Simulation summary

RPBE//rev-vdW-DF2 run on Al(CH₃) adsorbed on Al/Co-terminated CoAl(110) precovered with 7.7 Al(CH₃) per nm², 0.91 nm² cell (remark: the same calculation in rev-vdW-DF2 missed its lab check on clean surfaces) finished: formation energy (against Al(s), CH4(g) and H2(g)) = 0.91 eV, change in adsorption energy from the clean surface (positive if weaker) = 1.54 eV
HISS run on extra Ga atom at an interstitial site near the amorphous Al₂O₃/amorphous InGa₃Zn₂O₈ interface, 1.8 Å into the amorphous InGa3Zn2O8 from interface 1, bonded to 4 O at charge +3, bonded to 3 O + 1 Zn at charge +1, Fermi level at the VBM of amorphous InGa3Zn2O8, against α-Ga (remark: one site in one model; not converged with the cell's size; a hybrid's energy for a metal is a doubtful reference; not checked against measurements) finished: formation energy (charge +2) = -6.13 eV
rev-vdW-DF2 run on pristine Rh(111), ordered monolayer of the amine C4H11N (R-NH2 → RNH2*, R = butyl), 5.36 molecules per nm², 1 per cell (remark: this kind of calculation missed its lab check) finished: monolayer thickness (from the uncoated surface's top atom to the molecules', not counting H) = 7.1 Å
HSE run on baddeleyite (ZrO₂), Pd substituting for Zr (Pd_{Zr}), charge +1, spin 1/2, about C1 symmetry (remark: a lower, rearranged state exists) finished: net spin on all the O atoms = 0.97 electrons, net spin on all the Pd atoms = 0.05 electrons, net spin on all the Zr atoms = -0.02 electrons
HSE run on θ-Al₂O₃, Hf–vacancy defect pair (Hf_{Al}–Va_{Al}), in its lowest form at each charge (remark: not checked against measurements) finished: relaxation volume (charge -1, Fermi level at the valence band top) = 7.9 Å³, relaxation volume (charge -1, Fermi level at the conduction band bottom) = 0.6 Å³
r2SCAN on r2SCAN+rVV10 geometries run on hydroxylated monoclinic HfO2(001), with 7.6 bridging OH per nm², N atom (in C4H12HfN2; bonded to 2 C and Hf, and to Hf of the surface) of the adsorbed product of the step O-H* + O-Hf(NMe2)3* → (O)2Hf(NMe2)2* + HNMe2 (earlier: Hf(NMe2)4 binds at O-H and loses NMe2 as HNMe2), coverage 0.95 per nm² (remark: the product may have lower forms) finished: Bader charge of N (ground state) = -1.31 e, Bader charge of N (with the core hole, counting its charge) = -1.22 e, adsorbate's gain of Bader electrons with the core hole (which overstates the charge transfer) = 0.24
GGA-PBEsol run on Cl substituted on the Ni sublattice at the Si-terminated NiSi₂(111) ‖ Ta-terminated WC-type TaN(0001) coincidence interface, one solute atom per 0.88 nm², matched at 7:12 surface cells, rotated by 10.9°, TaN strained by -1% and -1% (remark: the same calculation in r2SCAN missed its lab check; an idealized interface, with no sites tried inside the TaN; the conductor would break within itself first) finished: Rice-Wang change in the work of separation per solute atom (negative if embrittling) (solute on the TaN fracture surface) = -3.88 eV
r²SCAN run on amorphous In-Zn oxide (In:Zn = 1:1), O atom (bonded to 2 In and 2 Zn; 2.49 Å from the defect) at an O vacancy with one H 4.1 Å away (charge -1; as H on metal; the missing O was bonded to 2 In and 2 Zn; the metals nearest to the vacant site are Zn at 1.6 Å, In at 1.8 Å, In at 2.5 Å, In at 3.1 Å and Zn at 3.3 Å) (remark: such values missed their lab check; a learned potential made the glass; metals trap two of the electrons, and in HSE06 such forms are almost never as stable as charge +1) finished: quadrupole coupling C_Q of ¹⁷O = -2.62 MHz, field-gradient asymmetry η = 0.66
harmonic transition-state theory on optB88-vdW//rev-vdW-DF2 run on reaction SiH2Cl2* → SiHCl2* + H* on Si-terminated PtSi(011) (axes b < a < c) precovered with 4.4 PF3 per nm², 1.58 nm² cell (remark: the same calculation in rev-vdW-DF2 missed its lab check on clean surfaces' barriers; the layer has a lower arrangement that the search missed; the barrier may be too high, as the path starts above the reactants' lowest state; the layer rearranges into a higher form than its reference, and a lower one may exist; the search may have missed a lower arrangement of the layer) finished: log10 of the forward rate constant in s⁻¹ (200 °C) = 2.6, log10 of the forward rate constant in s⁻¹ (300 °C) = 4.2, log10 of the forward rate constant in s⁻¹ (400 °C) = 5.3, log10 of the reaction probability per collision from the gas (300 °C, if the layer doesn't block it) = -8.7
HSE run on β-Ga₂O₃, Mg–Sn defect pair (Mg_{Ga}–Sn_{Ga}), charge +1, spin 1/2, on the Ga site with 6 O at a mean 2.00 Å and the Ga site with 6 O at a mean 2.00 Å, about C1 symmetry, nucleus: O with 2 Ga at 1.81 to 1.82 Å and 1 Mg at 1.98 Å, 2.89 Å from the atom with the most spin finished: isotropic ¹⁷O hyperfine coupling a = -4.99 MHz, axial ¹⁷O hyperfine coupling b (A∥ = a + 2b) = -5.07 MHz, quadrupole coupling eQVzz/h of ¹⁷O = 5.63 MHz, field-gradient asymmetry η = 0.54, net spin on the atom (in its Voronoi cell) = 0.027 electrons, net s spin on the atom (in its PAW sphere) = 0.001 electrons
optB86b-vdW on r2SCAN geometries run on Ni2Al3 in P-3m1, Ge migration by the vacancy mechanism, on Al's site, paired with a vacancy of Al (remark: not checked against measurements) finished: solute-vacancy binding energy (positive if they attract) = 0.21 eV
RPBE run on diffusion of the interstitial B along the Σ11 (113)[1-10] symmetric tilt grain boundary in fluorite CoSi2 (remark: not checked against measurements; a path might leave an antisite behind) finished: migration barrier (along [33-2]) = 1.62 eV
rev-vdW-DF2 run on the transition state for diffusion of O into the Si-terminated tetragonal MoSi2(112) surface, the most weakly bound atom of an adsorbed layer of 9.7 O atoms/nm² (8 per cell), with the others left on the surface, between its most stable site up to 2.15 Å deep and that 2.15 to 4.3 Å deep (remark: the layer reconstructs the surface, and other reconstructions may be lower) finished: vibrational frequency of O in the fixed host (lower of two modes across the path) = 349 cm⁻¹, vibrational frequency of O in the fixed host (higher of two modes across the path) = 676 cm⁻¹
r2SCAN on r2SCAN+rVV10 geometries run on bare (111) surface of cubic bixbyite In₂O₃, F atom (bonded to 2 In of the surface) of reacted F2 (split into 2 × F (on In)), coverage 0.56 per nm² (remark: other products may be lower) finished: Bader charge of F (ground state) = -0.78 e, Bader charge of F (with the core hole, counting its charge) = -0.03 e, adsorbate's gain of Bader electrons with the core hole (which overstates the charge transfer) = 0.25
harmonic transition-state theory on optB88-vdW//rev-vdW-DF2 run on reaction HfCpNCl* → HfNCl* + (Cp)* on Hf/N-terminated HfN(100) (remark: the same calculation in rev-vdW-DF2 missed its lab check on barriers; the saddle has no imaginary mode on a rigid slab; close to its periodic image, so may depend on the cell's size; the barrier may be too low, as DFT didn't follow the whole path; DFT didn't follow the whole path) finished: log10 of the forward rate constant in s⁻¹ (200 °C) = -1.0, log10 of the forward rate constant in s⁻¹ (300 °C) = 1.5, log10 of the forward rate constant in s⁻¹ (400 °C) = 3.2, log10 of the backward rate constant in s⁻¹ (300 °C, per site at unit coverages) = 3.8
HSE run on Ga3AlP4 in P-43m, interstitial Ar, an ordered alloy finished: distance from the Ar atom to its nearest neighbour, Ga (charge +2) = 2.50 Å, distance from the Ar atom to its nearest neighbour, Al (charge 0) = 2.45 Å